Computed values

HSE06 on r2SCAN geometries predicts that an In atom (neighbours O at 2.10, 2.13, 2.15, 2.23, 2.26 and 2.40 Å; nearest metal Zn at 3.07 Å; 4.02 Å from the defect) at an O vacancy holding one H (charge 0; as H on metal; the missing O was bonded to 1 In, 1 Ga and 1 Zn; nearest metals Ga at 1.6 Å, In at 1.8 Å, Ga at 2.6 Å, Ga at 3.5 Å and Ga at 3.6 Å) in amorphous InGaZnO4 (remark: not checked against measurements; a learned potential made the glass; the structure isn't a minimum in HSE06; this method's Ga and In couplings were 30 to 70% too small in two measured radicals; the isotropic part lacks core polarization; this form is never the stable one in HSE06) has a ¹¹⁵In isotropic hyperfine coupling constant of 56.6 MHz, a ¹¹⁵In A-tensor principal value (smallest by absolute value) of 54.7 MHz, a principal hyperfine parameter Aii of ¹¹⁵In (second largest in magnitude) of 54.7 MHz and an A_max(¹¹⁵In) (hyperfine principal value of largest magnitude) of 60.4 MHz.